{"compound": "scandium oxyiodide", "space_group": "P4/nmm, tetragonal", "method": "optB86b-vdW", "formation enthalpy [eV per atom]": -2.65}
{"compound": "NaLuSi", "space_group": "F-43m", "system": "temperature: 300, grain: 50", "method": "Boltzmann equation in PET-MAD, on a structure that the potential relaxed and DFT didn't", "isotropic average of the lattice thermal conductivity κ_l at 300 K from MLP-based BTE calculations [W/m·K]": 13.33, "lattice thermal conductivity along the most conductive direction at 300 K from the Boltzmann transport equation with a machine-learned potential [W/m·K]": 13.33, "lattice thermal conductivity along the least conductive direction at 300 K (BTE, machine-learned potential) [W/m·K]": 13.33, "highest-to-lowest directional ratio of lattice thermal conductivity κ_l at 300 K obtained by solving the BTE with a machine learning potential (MLP)": 1.00, "MLIP-BTE average κ_lat at 300 K with no isotope scattering [W/m·K]": 13.34, "average fractional linewidth Γ/ω at T = 300 K from the phonon BTE with an ML potential [%]": 1.4}
{"compound": "Au5Cd", "space_group": "C2/m, monoclinic", "method": "r²SCAN, from the optical spectrum", "plasma frequency ω_p of the free electrons [eV]": 8.40}
{"compound": "La2BeN2", "space_group": "I4/mmm", "method": "isotropic Eliashberg theory in PBEsol", "isotropic Eliashberg T_c [K]": 11.6}